Task: estimate the transition-state theory on r2SCAN+rVV10 result for Cu adatom on Cu(100), ε_biax = +3% (remark: not checked against measurements).
Answer: adatom hop rate per path along the easy diffusion direction at 25 °C 9.8 s⁻¹, adatom hop rate per path along the easy diffusion direction at 100 °C 2100 s⁻¹, adatom hop rate per path along the easy diffusion direction at 250 °C 960000 s⁻¹ and adatom hop rate per path along the easy diffusion direction at 400 °C 2.9e+07 s⁻¹

Q: What does r2SCAN+rVV10//rev-vdW-DF2 give for the reaction Mo((CH3)3CNH)(NH2)* → Mo((CH3)3CN)(NH2)* + H* on Mo/N-terminated β-Mo2N(001) (remark: the same calculation in rev-vdW-DF2 missed its lab check; the program warned about an electronic state; the barrier may be too low, as DFT didn't follow the whole path)?
A: The activation energy from the adsorbed reactant is 0.95 eV.

Task: estimate the HSE06 ΔSCF on r2SCAN+rVV10 geometries result for a surface Hf atom (bonded to 3 O and 4 F, and to N of the adsorbate; 2.1 Å below the adsorbate-free surface's top heavy atom) beside intact adsorbed pyridine on monoclinic HfO2 (-111) surface after fluorination (18.3 × 10¹⁴ F atoms/cm²) (coverage 0.76 per nm²) (remark: its lab check passed, but had no case like this; the surface is metastable, as it has a lower form; a bond of the surface opens; less sure for a transition metal in a compound).
Answer: Hf 4f7/2 chemical shift referenced to the substrate's own Hf 4f7/2 line 0.91 eV

Q: What does r2SCAN+rVV10 give for aluminum-doped HfO2 in the polar Pca2_1 phase, Al on 6.25% of cation sites with compensating V_O on 1.56% of O sites ((111) film at +1% biaxial strain, one quasi-random Hf30Al2O63 cell)?
A: The average transverse effective charge Z*_T of Al is 3.34 e, the average transverse effective charge Z*_T of Hf is 5.15 e and the average transverse effective charge Z*_T of O is -2.56 e.

Q: What does r2SCAN+rVV10 give for single Cu atom on unsupported 1H-phase MoS2 monolayer with a Mo vacancy and three of the S atoms bonded to it also missing, cut from the upper face (remark: not checked against measurements; the atom falls into the opening, which then holds it; a hop in from further out wasn't calculated; leaving the opening costs more)?
A: The crossing barrier from the upper face to the lower face, with the landed adatom as initial state is 0.00 eV and the energy barrier for penetration through the sheet from below, measured from the landing site is 0.00 eV.

Q: What does HSE06 on r2SCAN geometries (VASP) give for Bi on Si's site at the coherent twin boundary on (111) in Si in Fd-3m (charge +1) (remark: not checked against measurements)?
A: The E_seg at the site nearest the fault plane, negative for binding is -0.063 eV.

Q: What does PBE0-D3(BJ)//ωB97X-D3(BJ) give for the gas-phase dissociative ionization e⁻ + SiMe2(OSiH3) → SiMe(OSiH3)⁺ + CH3 + 2 e⁻ (remark: not checked against measurements)?
A: The thermochemical threshold at 0 K is 10.20 eV.

Task: estimate the LC-ωPBE-D3(BJ)/SMD//B3LYP-D4 result for Si-O bond breaking by HCl(aq) in SiO2 modeled as a Si(OSiH3)F2-OSiH3 cluster (3 further explicit waters, etchant at 1 mol/L, its parts already together, associative path) (remark: this method missed its lab check).
Answer: ΔG(separated reactants → product complex) at 25 °C 66.7 kJ/mol

Task: estimate the ωB97M-V/C-PCM//B3LYP-D4 result for H3PO4-mediated Si–N bond cleavage in the Si(NH2)2F-NHSiH3 cluster model of SiN_x in water (2 further explicit waters, etchant at 1 mol/L, associative path) (remark: this method missed its lab check; probably overstates the barrier, as another protonated group would leave first; ωB97M-V's Si-N barriers are far below those from measured etch rates).
Answer: effective activation Gibbs energy at 25 °C (maximum rise above the lowest preceding minimum, reactants included) 23.6 kJ/mol and log10 k (Eyring, per bond, k in s⁻¹, 25 °C, 1 M etchant) 8.7

Task: estimate the ωB97M-V//ωB97X-D3(BJ) result for gaseous PbO (name: lead monoxide).
Answer: Pb 6p character of the excess-electron orbital in the relaxed anion 81 %, O 2p character of the excess-electron orbital in the relaxed anion 14 %, share of the attached electron's orbital in the relaxed anion not accounted for by the isolated atoms' occupied shells 5 % and root-mean-square orbital radius r_rms of the excess electron (relaxed anion) 2.4 Å

Task: estimate the a collision-limit estimate on r2SCAN-D4//PBE0-D3(BJ) result for the gas-phase reaction [Al(SH)3]2 → 2 Al(SH)3 (remark: not checked against measurements).
Answer: maximum possible log10 k∞ at 200 °C, k∞ in s⁻¹ 3.5, maximum possible log10 k∞ at 300 °C, k∞ in s⁻¹ 6.3 and maximum possible log10 k∞ at 400 °C, k∞ in s⁻¹ 8.2

Q: What does transition-state theory on rev-vdW-DF2//r2SCAN+rVV10 give for the reaction [C4H10O3P]H* + Hf(OtBu)4 → [C4H10O3P]Hf(OtBu)3* + tBuOH (Hf(OtBu)4 = tetrakis(tert-butoxo)hafnium) at a full inhibitor layer of butylphosphonic acid (bound by BuPO3H2 → PC4H10O3* + ½ H2; 5.4 per nm²), less one molecule per cell, on bare tungsten(110) (1.48 nm² cell, gas at 10 Pa) (remark: not checked against measurements; a higher saddle may lie on the way; a product has no bond to the surface, and might desorb; an inhibitor lifts off the surface, over an unknown barrier; an unconfirmed saddle; the reference layer relaxed to a lower form; with estimated vibrations)?
A: The log10(r_net / s⁻¹) per site at 150 °C, competing reactions neglected is -11.1, the log10(r_net / s⁻¹) per site at 250 °C, competing reactions neglected is -10.4 and the log10(r_net / s⁻¹) per site at 350 °C, competing reactions neglected is -9.9.